crystal; functional; remark; harmonic Gibbs free energy of adsorption at 10 Pa and 200 °C [eV]; harmonic Gibbs free energy of adsorption at 10 Pa and 300 °C [eV]; harmonic Gibbs free energy of adsorption at 10 Pa and 400 °C [eV]
NO adspecies on the Si termination of C54 TiSi2(111); RPBE//rev-vdW-DF2; the same calculation in rev-vdW-DF2 missed its lab check on binding energies; -0.41; -0.15; 0.11